Calculations on triclinic Ag2 Br8 Tc1 Tl1 (space group #2) with r²SCAN+rVV10 yield a bandgap calculated with spin–orbit coupling (SOC) of 0.00 eV. With r²SCAN+U shifted to the HSE06 gap, we obtain for trigonal Ca1 Ce1 Cl6 Rb1 (space group #163) a RI (long-wavelength limit) of 1.53, a clamped-ion dielectric permittivity ε(∞) of 2.36, a n at 589 nm of 1.55, an optical anisotropy Δn in the long-wavelength limit of 0.017, a refractive-index anisotropy at 589 nm of 0.018 and a Vd of 61. Calculations on CsAmTe2 (space group R-3m) with r²SCAN+rVV10 yield an absolute local spin moment on Am including SOC of 6.01 Bohr magnetons, an absolute local spin moment on Te including SOC of 0.14 Bohr magnetons and a net spin moment with SOC of 5.89 μB per formula unit. With r2SCAN meta-GGA, we obtain for tetragonal Ca1 Mg6 Zn2 (space group #123) a hyperbolic bandwidth of 0.00 eV and a mean imaginary dielectric constant ε₂ due to interband transitions at wavelengths of 800 to 2500 nm of 40. Calculations on cubic Au1 In1 Mg1 Sc1 (space group #216) with r2SCAN meta-GGA yield a Sc 3d orbital occupancy per atom of 2.0, a mean energy of the filled scandium 3d states measured from the Fermi level of -2.15 eV, an Au 5d orbital occupancy per atom of 9.7, a mean energy of the filled gold 5d states measured from the Fermi level of -5.08 eV, an In 5s orbital occupancy per atom of 1.4 and a mean energy of the filled indium 5s states measured from the Fermi level of -6.18 eV. Calculations on Mg5In4Sn (space group P4/mmm) with r2SCAN meta-GGA yield an electric field gradient (EFG) Vzz at tin nuclei of -9.86 ×10²¹ V/m² and an EFG asymmetry parameter η at the Sn site of 0.00. With r2SCAN meta-GGA, we obtain for tetragonal Ni15 Sb4 V1 (space group #123) a volume magnetization μ0M of 0.078 T and a spin polarization at EF of 5 %. Calculations on monoclinic B1 S5 Ta4 (space group #12) with r2SCAN meta-GGA yield an electric field gradient (EFG) Vzz at boron nuclei of -0.38 ×10²¹ V/m², an EFG asymmetry parameter η at the B site of 0.39, a B quadrupolar coupling magnitude of 0.373 MHz and a frequency of the uppermost B NQR line of 0.191 MHz. With r2SCAN meta-GGA, we obtain for tetragonal Au1 Ga2 Rh1 Sr1 (space group #129) an unscreened Drude ħω_p of 4.54 eV, a minimum Drude plasma frequency over polarization directions of 3.95 eV, a lowest-energy plasmon of 12.44 eV, a Q_LSP (−ε′/ε″) at 633 nm of 0.42, a solar-weighted absorptance of an optically thick sample of 36 % and a visible light transmittance of a 10 nm film of 26 %. With r²SCAN+rVV10 shifted to the HSE06 gap, we obtain for orthorhombic Pt1 Se2 (space group #61) a calculated offset of the absorption onset above the band gap of 0.56 eV, a direct absorption edge (α = 10 μm⁻¹) of 2.52 eV, a direct optical absorption coefficient α at λ = 589 nm of 0.91 per μm and a η_max of an ideal 0.5 μm thick solar cell (direct transitions only) of 14.0 %. Calculations on monoclinic C14H12Cl2N2 (space group #14) with r²SCAN+rVV10 yield an electric field gradient (EFG) Vzz at nitrogen nuclei of -10.7 ×10²¹ V/m², an EFG asymmetry parameter η at the N site of 0.27, a N quadrupolar coupling magnitude of 5.28 MHz, a frequency of the uppermost N NQR line of 4.31 MHz, an electric field gradient (EFG) Vzz at chlorine nuclei of 35.6 ×10²¹ V/m² and an EFG asymmetry parameter η at the Cl site of 0.15. Calculations on monoclinic I2 N2 Sr1 (space group #12) with r²SCAN+rVV10 shifted to the HSE06 gap yield a refractive index (589 nm, 5° from c) of 1.72, a refractive index for 589 nm light polarised parallel to the b-axis of 1.75 and a n(589 nm) nearly ⊥ bc of 1.80. Calculations on rhombohedral Ba4 Ca1 Cl10 (space group #166) with r²SCAN+rVV10 shifted to the HSE06 gap yield a RI (long-wavelength limit) of 1.71, a clamped-ion dielectric permittivity ε(∞) of 2.91, a n at 589 nm of 1.73, an optical anisotropy Δn in the long-wavelength limit of 0.001, a refractive-index anisotropy at 589 nm of 0.001 and a Vd of 47. With r2SCAN meta-GGA, we obtain for tetragonal Ta1 Ti2 Zn1 (space group #123) a Bader volume averaged over Ti sites of 12.3 Å3, a Bader volume averaged over Ta sites of 23.1 Å3 and a Bader volume averaged over Zn sites of 19.4 Å3. Calculations on Sb2OSe2 (space group Cmc21) with r²SCAN shifted to the HSE06 gap yield a calculated offset of the absorption onset above the band gap of 0.29 eV, a direct absorption edge (α = 10 μm⁻¹) of 1.63 eV, a direct optical absorption coefficient α at λ = 589 nm of 36 per μm and a η_max of an ideal 0.5 μm thick solar cell (direct transitions only) of 21.7 %. Calculations on C15 TaCo2 with r2SCAN meta-GGA yield a Ta 5d orbital occupancy per atom of 4.1, a mean energy of the filled tantalum 5d states measured from the Fermi level of -2.53 eV, a Co 3d orbital occupancy per atom of 7.7 and a mean energy of the filled cobalt 3d states measured from the Fermi level of -2.72 eV. Calculations on orthorhombic S1 Se1 Si1 (space group #46) with r²SCAN+rVV10 yield a density of states effective mass for electrons of 1.5 m_0, an effective density of states in the conduction band at room temperature of 4.4e+19 cm^-3, a splitting between the lowest and second-lowest conduction bands of 1.13 eV, an effective mass of holes of 1.8 m_0, an effective hole mass for density of states calculations of 3.3 m_0 and an effective valence band density of states (300 K) of 1.5e+20 cm^-3. Calculations on tetragonal Ac1 As1 H1 Ru1 (space group #129) with r2SCAN meta-GGA yield a mean imaginary dielectric constant ε₂ due to interband transitions at wavelengths of 800 to 2500 nm of 8.3. With r2SCAN meta-GGA, we obtain for the 119Sn Mössbauer spectrum of tetragonal Cu2 Hf1 Sn4 Ti1 (space group #99) an average Mössbauer isomer shift (IS) referenced to CaSnO3 or SnO2 of 1.86 mm/s. Calculations on monoclinic Cl2 F6 Rb3 Ta1 (space group #12) with r2SCAN meta-GGA yield a r²SCAN bandgap excluding SOC of 3.97 eV. Calculations on Ni3In (space group P63/mmc) with r2SCAN meta-GGA yield a logarithmic derivative of the magnetic moment with respect to volume of 1.89 and a B of 166 GPa. Calculations on ZrFeC (space group P-62m) with r2SCAN meta-GGA yield a Bader volume averaged over Zr sites of 11.7 Å3, a Bader volume averaged over Fe sites of 11.3 Å3 and a Bader volume averaged over C sites of 11.7 Å3. Calculations on metavariscite (AlPO4·2H2O) with r²SCAN shifted to the HSE06 gap yield a direct absorption edge (α = 1 μm⁻¹) of 8.63 eV, a calculated offset of the absorption onset above the band gap of 1.01 eV, a direct absorption edge (α = 10 μm⁻¹) of 9.39 eV, a direct optical absorption coefficient α at λ = 589 nm of 0.00 per μm and a η_max of an ideal 0.5 μm thick solar cell (direct transitions only) of 0.0 %. With HSE06 hybrid DFT, we obtain for monoclinic B4 F2 O5 (space group #12) a calculated energy gap of 7.2 eV.